Computed values

r2SCAN meta-GGA predicts that La<sub>2</sub>Pb<sub>5</sub>Pd<sub>3</sub> [Cmc2<sub>1</sub>, #36] has a mean atomic volume of 25.0 Å^3/atom. DFT (PBEsol) gives a N<sub>2</sub>ReZr(110) slab [Pnma, #62] a work function φ of 3.76 eV. r2SCAN+rVV10 predicts that MoO<sub>5</sub>Si [P4/n, #85] has an E<sub>form</sub> of -2.48 eV/atom. r2SCAN meta-GGA gives Si<sub>2</sub>SrV<sub>3</sub> [C2/m, #12] a mean atomic volume of 20.1 Å^3/atom.